At the PBEsol level, VCr5Co4 intermetallic [No. 123] shows a formation energy of 0.15 eV atom⁻¹.

According to PET-OMat-S (machine-learned potential), MgAc4HgGe2 (magnesium actinium mercury germanide) [No. 166] has a formation energy of -0.40 eV atom⁻¹.